Calculated properties

bare tetragonal SrTiO3(001), TiO2-ended, ordered monolayer of the phosphonic acid C10H6F17O3P (R-PO(OH)2 → RPO3H* + H*, R = 1H,1H,2H,2H-perfluorodecyl, H* on a surface anion), areal density 2.2 nm⁻², 2-molecule supercell
functional: r2SCAN+rVV10 on rev-vdW-DF2 geometries
remark: not checked against measurements
ΔE_rxn per molecule (vs uncoated surface + gas, negative if favourable): -4.04 eV

gas-phase e⁻ + WOCl4(tetrahydrofuran) → WOCl3(tetrahydrofuran)⁺ + Cl + 2 e⁻, thf: tetrahydrofuran
functional: ωB97M-V//ωB97X-D3(BJ)
remark: not checked against measurements
Eth (thermochemical, 0 K): 10.03 eV

reaction AlI3* → AlI2* + I* on Al-terminated θ-CuAl2(001) precovered with 3.8 (Cp) per nm², lateral cell area: 1.83 nm²
functional: r2SCAN+rVV10//rev-vdW-DF2
remark: the same calculation in rev-vdW-DF2 missed its lab check on clean surfaces' barriers; the surface itself rearranges; the search may have missed a lower arrangement of the layer; no saddle, and the path may rise further
E_max(proposed path) − E(adsorbed reactant): 1.96 eV

amorphous In-Ga-Zn oxide (In:Ga:Zn = 1:3:2), In atom (bonded to 6 O; 3.98 Å from the defect) at an O vacancy with one H 3.6 Å away (charge -1; as H on metal; the missing O was bonded to 1 Ga and 3 Zn; the metals nearest to the vacant site are Zn at 1.2 Å, Ga at 1.6 Å, Zn at 2.4 Å, Ga at 3.0 Å and Ga at 3.5 Å)
functional: HSE06 on r2SCAN geometries
remark: such values missed their lab check, which had only other elements; a learned potential made the glass; metals trap two of the electrons, and in HSE06 such forms are almost never as stable as charge +1
¹¹⁵In nuclear quadrupole coupling constant (C_Q): -363 MHz

pre-reactive complex for the protonolysis reaction Al(C2H5)Cl2 + HCl → AlCl3 + C2H6 in the gas phase, singlet state
functional: ωB97X-D3(BJ)
entropy relative to the separated reactants at 298 K and 1 bar: -123.1 J/(mol K)
sum of Hirshfeld charges on the atoms of the first reactant: -0.24 e

(0001) face of beta-Si3N4 carrying 6.0 NH2 sites and 6.0 NH sites per nm², gain peak (mostly the symmetric stretch of H bonded to two B) in the infrared difference spectrum (after less before, reacting groups only, field normal to the surface, 20 cm-1 line width) of the step N-H* + B2H6 → N-B2H5* + H2, A_cell = 1.5 nm²
functional: r2SCAN+rVV10
remark: not checked against measurements; the product may have lower forms
increase in IIR per cell, reported as one line of the same peak amplitude: 9.0 km/mol

hydrogen interstitial (H_i) in a-In-Hf-Zn-O with In:Hf:Zn = 3:1:2, q = -1, H–In = 1.89 and 1.94 Å, nearest O at 2.40 Å from H
functional: DFT (r2SCAN)
remark: a learned potential made the glass; this method's wavenumbers just missed their lab check
ω_max of H (harmonic): 1430 cm-1
QB(H): -0.48 e

4H-SiC(0001), with one H on each top Si atom, after replacing 6.1 H per nm² by I, removal of one surface atom as SiI4(g), 0.98 nm² cell
functional: RPBE//r2SCAN+rVV10
remark: not checked against measurements; an upper bound; on the hexagonally stacked one of this polytype's two terraces
removal energy of the most easily removed site found, with surface species providing any ligands: 4.37 eV

chlorine-covered germanium (001) 2×1 surface, reaction SiH2(g) + Cl* → SiH2Cl* (insertion in a surface bond) at a surface Sn atom next to Ge, lateral cell area of 2.56 nm²
functional: HSE06-D3(BJ)//r2SCAN+rVV10
remark: not checked against measurements; a structure isn't fully relaxed
adsorption energy before reaction (negative if bound): -1.83 eV
overall reaction energy, from the separated reactants to the product: -3.30 eV

reaction of Ti(N(CH3)2)4 with SiH(CH3)3 in the gas phase to give TiH(N(CH3)2)3 and Si(CH3)3(N(CH3)2)
functional: PW6B95-D3(BJ)//ωB97X-D3(BJ)
remark: not checked against measurements; a lower saddle may exist
singlet TS enthalpy relative to isolated reactants (T = 298 K): 58.9 kJ/mol

a 5-atom Ni cluster on bare CoSi2(111), ending in a Si-Co-Si trilayer, lowest form found, unreacted with the surface
functional: r2SCAN+rVV10
remark: this method missed its lab check; a larger cell may hold a lower, longer shape; rests on an intact structure that is metastable against reacting with the surface; the flat form isn't level
Eb = [n E_adatom/slab − E_cluster/slab − (n − 1) E_slab]/n: -0.78 eV
single-atom removal energy, referenced to an isolated adatom on the surface: -2.00 eV
ΔE per atom relative to bulk metal: -0.12 eV
average binding energy per atom of the supported cluster, free-atom reference (positive = bound): 4.97 eV
E_3 + E_2 − EN (adsorbed clusters, N the total number of atoms): -0.31 eV

MgZnO2 (Pmc21) with Ga on 12.5% of the Mg sites (2.6×10²¹ cm⁻³), ordered alloy, periodic array of neutral dopants, at the undoped r2SCAN lattice, no spin-orbit coupling
functional: LAK on r2SCAN geometries
remark: not checked against measurements
impurity scattering potential for electrons (rms matrix element times cell volume) at q = 0.96 Å⁻¹ and 1.88 eV from the conduction band edge: 54 eV Å³

alpha-Al2O3 (space group R-3c), Cd on Al's site, charge 0, spin 1/2, about C1 symmetry, nucleus: O with 3 Al at 1.87 to 2.01 Å and 1 Cd at 2.18 Å, with the most spin
functional: hybrid DFT (HSE06)
isotropic part of the ¹⁷O hyperfine tensor: -40.7 MHz
anisotropic ¹⁷O hyperfine coupling constant b (A∥ = a + 2b): -50.3 MHz
nuclear quadrupole coupling constant of ¹⁷O: -4.85 MHz
asymmetry parameter η: 0.59
N↑ − N↓ in the atom's Voronoi cell: 0.299 electrons
s contribution to the site's PAW-sphere spin magnetisation: 0.007 electrons

complex of added H and an O dangling bond (two Hf nearest neighbors) in the vicinity of the a-HfO2/single-layer MoS2 interface, a-HfO2 side of interface 1, d = 1.2 Å
functional: r2SCAN+rVV10
remark: one site in one model; a lower structure may be missing; not checked against measurements
passivation reaction energy (negative = exothermic) with H2 molecules as the reservoir, EF at mid-gap of monolayer MoS2: -1.68 eV

bare, unpassivated (10-10) GaN, C atom (in C4H10AlO; bonded to H, O and 2 C) of reacted AlMe2(OiPr) (split into C4H10AlO (on Ga and N) and CH3 (on Ga)), surface coverage 1.01 nm⁻²
functional: HSE06 ΔSCF on r2SCAN+rVV10 geometries
remark: not checked against measurements; other products may be lower
C 1s core-level shift with respect to C bound to H, O and 2 C in gas-phase dimethylaluminum isopropoxide: -0.29 eV

amorphous oxide of In and Zn in the atomic ratio 1:2, O atom (bonded to 1 In and 3 Zn at 1.89 to 2.28 Å), defect-free quenched configuration #4
functional: DFT (r2SCAN)
remark: such values missed their lab check; a learned potential made the glass
¹⁷O C_Q: 2.47 MHz
electric field gradient asymmetry parameter: 0.35

a-In–Ga–Zn–O with cation ratio In:Ga:Zn = 5:1:3, Zn atom (bonded to 3 O and 1 H; to 4 O without the defect; 1.73 Å from the defect) at an O vacancy holding one H (charge +1; as H on metal; the missing O was bonded to 2 In and 2 Zn; nearest metals Zn at 1.9 Å, Zn at 2.0 Å, In at 2.2 Å, In at 2.4 Å and Ga at 3.3 Å)
functional: HSE06 on r2SCAN geometries
remark: such values missed their lab check; a learned potential made the glass
⁶⁷Zn quadrupolar coupling constant C_Q: 19.7 MHz

H3PO4-mediated hydrolytic scission of the Si–O bond in aqueous Si(OH)3-OSn(OH)3 (a molecular model of tin silicate), 1 M etchant, 3 more waters treated explicitly, associative channel
functional: r2SCAN-D4/SMD//B3LYP-D4
remark: this method missed its lab check; the change with temperature is unreliable; the metal has fewer neighbors than in many solids, so may react far more easily than its film; the metal may hold too few waters; forms with a further bridge, which can be much lower, were left out
per-bond log10 TST rate (rate in s⁻¹) for 1 M etchant at T = 80 °C: 1.4
per-bond log10 TST rate (rate in s⁻¹) for 1 M etchant at T = 160 °C: 3.3

non-crystalline Ga2O3, Ga atom (bonded to 4 O at 1.84 to 1.96 Å), defect-free quenched configuration #5
functional: HSE06 on r2SCAN geometries
remark: such values missed their lab check; a learned potential made the glass
NQCC C_Q for Ga-71: 16.9 MHz

monoclinic (P21/c) ZrO2 with La on 3.12% of the cation sites and V on 3.12% of the cation sites, stress-free, one quasi-random Zr30LaVO64 cell
functional: r2SCAN+rVV10
remark: not checked against measurements
shortest axis of the pseudocubic unit cell: 5.157 Å
intermediate pseudo-cubic cell parameter: 5.195 Å
length of the longest pseudocubic cell edge: 5.367 Å

gaseous W(CO)2(PH3), name: dicarbonyl(phosphine)tungsten
functional: G0W0@ωB97X-D3(BJ)//ωB97X-D3(BJ)
remark: not checked against measurements
binding energy of occupied level 13, counted from the highest, with levels of like energy grouped: 17.5 eV
binding energy of occupied level 14, counted from the highest, with levels of like energy grouped: 21.3 eV
binding energy of occupied level 15, counted from the highest, with levels of like energy grouped: 32.4 eV

the aqueous cleavage of the Si-O bond of SiF3-OSiH3 (a cluster model of SiO2) by water, no further explicit waters, etchant at 1 mol/L, associative path
functional: ωB97M-V/SMD//B3LYP-D4
remark: this method missed its lab check
ΔG‡ at 25 °C (maximum rise in G from the reactants or any prior minimum): 112.0 kJ/mol
decadic logarithm of the Eyring–Polanyi rate per bond in s⁻¹ at 25 °C in neat water: -6.8

[Sr(C3H2O4)(OH)(H2O)5]⁻ anion in water, roughly dodecahedral, singlet, ligand bound by 2 carboxyl O; ligand, in any protonation state: malonate
functional: B3LYP-D4/C-PCM with 12 explicit outer waters
avg. d(Sr–O_carboxyl): 2.701 Å
average Sr–OH bond length: 2.539 Å
mean Sr–O(water) bond distance: 2.668 Å
number of H-bonds donated by the solute to the outer waters: 8
number of H-bonds accepted from outer-shell waters: 9

W–O bond cleavage in WO2(OH)-OWO2OH (a cluster model of WO3) by F⁻ in aqueous solution, no extra explicit waters, [etchant] = 1 mol/L, route where the incoming group first coordinates the metal
functional: LC-ωPBE-D3(BJ)/SMD//B3LYP-D4
remark: this method missed its lab check; the metal has fewer neighbors than in many solids, so may react far more easily than its film; the metal may hold too few waters; with so few waters the barrier may be far off; ωB97M-V's barriers on metals are below measured ones; forms with a further bridge, which can be much lower, were left out
ΔG‡ at 25 °C (maximum rise in G from the reactants or any prior minimum): 31.5 kJ/mol
per-bond log10 TST rate (rate in s⁻¹) for 1 M etchant at T = 25 °C: 7.3